Within transition-state theory on PBE0-D3(BJ), the gas-phase reaction Ir(acac)3 + HF → IrF(acac)2 + Hacac (acac: acetylacetonato) (remark: not checked against measurements; the saddle lies below the separated products; the barrier from the reactants' complex may be much higher) is found to have a log10 of the rate per molecule in s⁻¹ under 100 Pa of the co-reactant (200 °C) of -9.2, a log10 of the rate per molecule in s⁻¹ under 100 Pa of the co-reactant (300 °C) of -7.0 and a log10 of the rate per molecule in s⁻¹ under 100 Pa of the co-reactant (400 °C) of -5.4. An O atom (bonded to 1 In, 1 Ga and 1 Zn; to 2 In, 1 Ga and 1 Zn without the defect; 2.95 Å from the defect) at an O vacancy (charge +2; the missing O was bonded to 1 In and 2 Ga; nearest metals In at 2.3 Å, Ga at 2.5 Å, Zn at 2.9 Å, Ga at 3.1 Å and Ga at 3.5 Å) in reduced-density amorphous InGaZnO₄ (ρ = 5.53 g cm⁻³) was studied in r²SCAN (remark: not checked against measurements; a learned potential made the glass; without the cell's charged background, about 0.2 eV higher per unit of positive charge; with the core hole its sign may differ), where its initial-state O 1s binding-energy shift (relative to its element's mean in the defect-free film) equals 0.23 eV and its initial-state O 1s binding-energy shift (relative to the same atom without the defect) equals -0.11 eV. Within HSE06 on r2SCAN geometries, an O atom (bonded to 2 In, 1 Ga and 1 Zn; 2.81 Å from the defect) at an O vacancy (charge 0; the missing O was bonded to 3 Ga; nearest metals Ga at 1.5 Å, Ga at 1.7 Å, Ga at 2.6 Å, Ga at 3.4 Å and Zn at 3.4 Å) in amorphous In-Ga-Zn oxide (In:Ga:Zn = 1:2:1) (remark: such values missed their lab check; a learned potential made the glass; the sign means little, as η is near 1) is found to have a quadrupole coupling C_Q of ¹⁷O of 3.51 MHz. atomic F adsorbed on bare 4H-SiC(11-20) (coverage 0.93 per nm²) was studied in r2SCAN+rVV10, where its shortest bond from adsorbate F to surface Si equals 1.59 Å. the gas-phase dissociative electron attachment e⁻ + GaMe2(SiCl3) → GaMe2 + SiCl3⁻ was studied in PBE0-D3(BJ)//ωB97X-D3(BJ) (remark: not checked against measurements), where its thermochemical threshold energy at 0 K equals 0.24 eV. Within ωB97M(2) with measured sublimation enthalpies and rev-vdW-DF2's formation energy of the solid, the reaction Pt(MeCp)(CH3)3(g) + SiH4(g) → PtSi(s) + cyclo[C(CH2)CHCHCHCH](g) + 3/2 C2H4(g) + 4 H2(g) (remark: the same calculation in ωB97M-V missed its lab check) is found to have a reaction enthalpy at 298 K of -0.06 eV. Interstitial C diffusion in ruthenium (path: the lowest for long-range travel along one line) was studied in r²SCAN, where its migration barrier equals 1.46 eV. Within r²SCAN, an O atom (bonded to 3 In; 3.03 Å from the defect) at an O vacancy (charge +2; the missing O was bonded to 1 In and 2 Ga; nearest metals Ga at 2.1 Å, In at 2.4 Å, Ga at 2.6 Å, In at 3.3 Å and In at 3.3 Å) in amorphous In-Ga-O with In:Ga = 2:1 (remark: such values missed their lab check; a learned potential made the glass) is found to have a quadrupole coupling C_Q of ¹⁷O of 2.46 MHz and a field-gradient asymmetry η of 0.79.